Simulation summary

compound	symmetry	method	calculated density [g/cm3]	avg. NN distance rNN [Å]	unit-cell edge length a [Å]	average distance from the Ba site to its 8 nearest neighbors [Å]	experiment
cubic barium disilicide	No. 213	DFT (PBEsol)	4.343	2.734	6.664	3.359	a = 6.715 Å (SrSi2 type); BaSi2 (orthorhombic BaSi2 type, Pnma): density = 3.68 g/cm³